Simulation summary

| Formula | Symmetry | System | experimental value | Functional | Remark | Calculated bandgap energy [eV] |
|---|---|---|---|---|---|---|
| ordered Sn0.125Si0.875 | I-42m | (001) plane strained biaxially by -3% | - | DFT-LDA | doubtful: the gap is so narrow that the bands may be crossed or inverted | 0.02 |
| LiScTe2 | P-3m1 | - | - | r2SCAN meta-GGA | - | 0.82 |
| Al5RhW4 | P4/m | using the Ru4RhAl5 cell parameters | - | DFT-LDA | - | 0.00 |
| ZrGeO4 | I41/a | at 10 GPa | - | LAK | - | 5.05 |
| WZrTiN3 | P-6 | using the TiNbWN3 cell parameters | - | HSE06 hybrid DFT | - | 0.00 |
| ordered Sb2Te1.25S1.75 | Pm | - | - | HSE06+D3(BJ) | - | 0.92 |
| SrS3 | Aea2 | - | - | PBEsol+D3(BJ) | - | 0.77 |
| Cs2HgS2 | I4/mmm | - | - | r²SCANh | - | 3.07 |
| Al3BP3As | Pmm2 | +0.5% biaxial strain in the (001) plane | - | MS2 | - | 1.19 |
| wurtzite ZnO | P63mc | +1.6% biaxial strain in the (10-10) plane | unstrained ZnO (P63mc): band gap = 3.3 eV (298 K) | r2SCAN meta-GGA | - | 1.14 |
| TiSi3C4 | P3m1 | +2.4% uniaxial strain along [1-100] | - | HSE06 hybrid DFT | - | 1.66 |
| AlBaNaH6 | F-43m | - | - | r2SCAN meta-GGA | - | 3.34 |
| stannite ZnCu2GeSe4 | - | (001) plane strained biaxially by +2% | unstrained ZnCu2GeSe4 (phase not stated): band gap = 1.6 eV (direct) | HSE06 hybrid DFT | - | 0.81 |
| zinc-blende AlN | - | under uniaxial strain of -1.5% in the [111] direction | unstrained AlN (zincblende, F-43m): band gap = 5.4 eV (298 K) | QSGW | - | 5.66 |
| ordered NiGa0.5Al0.5 | Fm-3m | - | - | SOGGA | - | 0.00 |
| Zr3S2Se4 | P-3m1 | - | - | HSE06 hybrid DFT | - | 0.96 |
| TaMoS3Se | P3m1 | - | - | rVV10 | - | 0.00 |
| ordered Mg0.4Zn0.6S0.2Te0.8 | R3m | - | - | vdW-DF-cx | - | 0.75 |
| VZr3Hf2N6 | P-62m | - | - | HSEsol | - | 0.00 |
| RbBrF | I4/mmm | - | - | evGW0@PBEsol | - | 5.60 |
| CdLi2SiSe4 | I-4 | - | - | HSE06 hybrid DFT | - | 3.44 |
| BaIr2Si2 | I4/mmm | on the lattice of BaCo2Si2 | - | HSE06 hybrid DFT | - | 0.00 |
| WMoTiC3 | P-6 | - | - | HSE06 hybrid DFT | - | 0.00 |
| Mg3CdTeS3 | R3m | -1% uniaxial strain along [11-20] | - | SCAN+rVV10 | - | 2.01 |